With r²SCAN + T-matrix and Boltzmann transport, we obtain for Si-site Ru in 4H-SiC (4H polytype, hexagonal Si site, neutral charge state, orientationally averaged) (remark: this method missed its lab check) a critical defect concentration for a 10% drop in κL at 300 K of 1.5e+18 cm^-3 and a critical defect concentration for a 50% drop in κL at 300 K of 5.4e+19 cm^-3.
With r²SCAN + T-matrix and Boltzmann transport, we obtain for Al-site Be in AlN (charge state -1, free-carrier scattering neglected, directionally averaged) (remark: this method missed its lab check on dopants that give free carriers; the defect's scattering is probably a little low) a critical defect concentration for a 10% drop in κL at 300 K of 3e+19 cm^-3 and a critical defect concentration for a 50% drop in κL at 300 K of 4.7e+20 cm^-3.
Calculations on substitutional Sn in Si (neutral charge state) with HSE06 (partly with r²SCAN force constants) + T-matrix and Boltzmann transport (remark: the same calculation in r2SCAN missed its lab check) yield a critical defect concentration for a 10% drop in κL at 300 K of 3.1e+18 cm^-3 and a critical defect concentration for a 50% drop in κL at 300 K of 7.6e+19 cm^-3.
With r²SCAN + T-matrix and Boltzmann transport, we obtain for a vacancy on the C sublattice of C (Fd-3m, no. 227) (q = +2, no scattering by free electrons or holes) (remark: this method missed its lab check on dopants that give free carriers; a lower structure may have been missed; this charge state may not be the stable one) a critical defect concentration for a 10% drop in κL at 300 K of 1.7e+18 cm^-3 and a critical defect concentration for a 50% drop in κL at 300 K of 2.3e+19 cm^-3.